{"formula": "OsHBrCl5", "sg": "Cm", "xc": "LDA", "remark": "doubtful", "mixing enthalpy with respect to C2/m OsHBr6 and C2/m OsHCl6 [meV atom⁻¹]": 11.49}